Within r2SCAN meta-GGA, a (110) film of Y5Te (about 13 Å thick, with La for the outermost Y) is found to have a calculated band gap of 0.0 eV.
a (10$\bar{1}$0)-oriented In$_{5}$Sn surface (R32) (6.6 Å thick film) was studied in HSEsol, where its calculated band gap equals 0.0 eV.
Within evGW@r2SCAN, MgBeGe$_{2}$P$_{4}$ (C2) is found to have a calculated band gap of 2.0 eV.
As measured, Al0.2Ga0.8Sb (alloy, F-43m) has a band gap of 0.94 eV (300 K, cast ingot, p-type 8.6e17 to 2.8e18 cm-3, optical). Within HSE06 hybrid DFT, a (1 0 0)-oriented Ga$_{4}$AlSb$_{5}$ surface (I$\bar{4}$) (19.4 Å thick film) is found to have a calculated band gap of 1.2 eV.
Within HSE06 hybrid DFT, TbB$_{6}$ (Pm$\bar{3}$m) is found to have a calculated band gap of 0.0 eV.
A thin film exposing the (101) face of Ca$_{4}$PtAu (film thickness ~12 Å, {111}-oriented with respect to the parent cubic axes, Sr in place of the outermost Ca) was studied in r2SCAN meta-GGA, where its calculated band gap equals 0.0 eV.
Within r2SCAN+SOC, a (1 0 0)-oriented TiMo$_{8}$ surface (C2/m) (12.0 Å thick film) is found to have a calculated band gap of 0.0 eV.
Within optPBE-vdW, a thin film exposing the (101) face of ZrRh$_{5}$Al$_{4}$ (slab thickness of about 9 Å, surface indexed in the ordered cell) is found to have a calculated band gap of 0.0 eV.
Within r2SCAN+SOC, YOBr (P4/nmm) is found to have a calculated band gap of 5.0 eV.
CoPdPt$_{2}$Cu$_{10}$ (Pm) was studied in DFT (PBEsol), where its calculated band gap equals 0.0 eV.
A (11-20)-oriented surface of RbLi2InCl6 (R-3, No. 148) (9.6 Å thick film) was studied in HSEsol+SOC, where its calculated band gap equals 4.7 eV.
a (1 1 0)-oriented Ti$_{4}$Rh$_{5}$Al surface (P4/mmm) (4.1 Å thick film) was studied in HSE06 hybrid DFT, where its calculated band gap equals 0.0 eV.